Computed values

r2SCAN meta-GGA predicts that the point defect Li$_{\mathrm{Ta}}$ in Ta$_5$N$_6$ in P6$_3$/mcm (most stable of the symmetry-inequivalent sites) has a net Bader charge of lithium of 0.89 e, a Li site moment, m(Li) of 0 Bohr magnetons, a relaxation volume ΔV$_{rel}$ of -2.9 Å^3 and a closest Li-N contact of 2.15 angstrom.
r2SCAN meta-GGA predicts that an Li atom occupying an Ta site in amorphous Ta$_{39}$Al$_{14}$N$_{47}$ (avg. over sites) (remark: a learned potential made the glass) has a Li Bader charge of 0.88 e, a Bader volume of Li of 3.2 Å^3, a magnetic moment of the lithium atom, m(Li) of 0 Bohr magnetons and a nearest-neighbor distance of Li of 2.07 angstrom.
r2SCAN meta-GGA predicts that the point defect Li$_{\mathrm{Si}}$ in RhSi in Pnma has a net Bader charge of lithium of 0.84 e, a Li site moment, m(Li) of 0 Bohr magnetons, a relaxation volume ΔV$_{rel}$ of -0.5 Å^3, a closest Li-Rh contact of 2.46 angstrom and a closest Li-Si contact of 2.63 angstrom.
r2SCAN meta-GGA gives a nearest-neighbor Al$_{\mathrm{Ge}}$–Li$_{\mathrm{i}}$ pair in diamond-cubic Ge in Fd-3m (at the measured lattice, charge 0, atom: Li with 1 Al at 2.55 Å and 9 Ge at 2.55 to 2.87 Å, part of the defect) a ground-state q$_{Bader}$(Li) of 0.84 e.